DFT-PBEsol gives the (3 -1 1) surface of cubic Ir (iridium) (space group Fm$\bar{3}$m, cubic) (off-cut from (100), not reconstructed) (remark: not checked against measurements) an E$_{vac}$ − E$_{F}$ of 5.39 eV.
HSE06 on r2SCAN geometries predicts that an O atom (bonded to 4 In at 2.03 to 2.37 Å) in amorphous In-Ga oxide (In:Ga = 2:1) (defect-free, quenched sample 2) (remark: such values missed their lab check; a learned potential made the glass) has a C_Q (e²qQ/h) of ¹⁷O of 2.95 MHz.
RPBE//rev-vdW-DF2 gives *NH$_{3}$ → *NH$_{2}$ + *H over Rh(211) an activation barrier relative to the adsorbed reactant of 0.97 eV and an E$_{TS}$ − E(gas-phase reactant) of 0.26 eV.
DFT-r2SCAN predicts that cleavage on the (10-11) plane of trigonal SiO$_{2}$ (silicon(IV) oxide) (space group P3$_{1}$21, trigonal) (α-quartz-type, non-planar cleavage with the two halves interpenetrating by 0.76 Å, each oxygen-terminated) (remark: not checked against measurements; the slab may have begun to change phase, so it may depend on the thickness; the indices depend on the axes' setting, which may be turned 180° about c from the usual one) has a relaxed work of separation W$_{sep}$ in the 1×1 surface cell (both surfaces combined) of 2.29 J m-2.
optB88-vdW//rev-vdW-DF2 predicts that the (112) facet of tetragonal MoSi$_{2}$, Si-terminated, with adsorbed (CH$_{3}$)$_{3}$CN (slab area 1.24 × 10⁻¹⁴ cm² per cell) (remark: not checked against measurements; the surface itself rearranges; a forced packing, past saturation) has a ΔE$_{f}$ per adsorbate at θ = 4.8 nm⁻² (ref. CH$_{4}$(g), NH$_{3}$(g), H$_{2}$(g)) of 2.98 eV.
HSE06-D3//r2SCAN+rVV10 predicts that Si$_{2}$H$_{6}$ on Si(110) terminated by one H atom per surface Si atom (adsorbed as the whole molecule, 0.80 per square nanometre) (remark: not checked against measurements) has an E$_{ad}$ (negative values indicate attraction to the surface) of -0.34 eV.
ωB97M-V//r2SCAN+rVV10 gives a full inhibitor layer of pinacolborane (bound by HBpin + H* → BC6H12O2* + H2) on amorphous Si$_{3}$N$_{4}$ surface with 4.3 NH$_{2}$ nm⁻² and 4.3 NH nm⁻² (lateral cell area 1.16 nm², 1.7 molecules per square nanometre) (remark: r2SCAN+rVV10 missed its lab check on layers' densities and losses; one patch of a glass that a learned potential made; the slab has a lower form) a mean reaction energy per molecule of -1.28 eV and a reaction energy of putting back the most weakly held molecule of -1.32 eV.
RPBE//rev-vdW-DF2 predicts that SiCl$_{2}$I(ads) → SiClI(ads) + Cl(ads) on Si-terminated tetragonal WSi$_{2}$(112) (remark: not checked against measurements) has a ΔE$_{rxn}$ (species adsorbed separately) of -0.29 eV.